crystal & space group & method & mean distance from Pd to its 3 nearest neighbours [Å] & mean distance from Pt to its 3 nearest neighbours [Å] \\
\hline
monoclinic Ba$_4$PdPt$_3$Te$_4$ & C2 & DFT-PBEsol & 2.656 & 2.659 \\